Compound, System, Method, Remark, Maximum total EI cross section [Å²], Electron energy at the ionization cross section maximum [eV]
gaseous RhMe(CO)4, name: tetracarbonyl(methyl)rhodium, binary-encounter-Bethe (BEB) theory on Hartree-Fock orbitals with an ωB97M-V threshold, not checked against measurements; Hartree-Fock's electronic state may differ from DFT's, 18.1, 90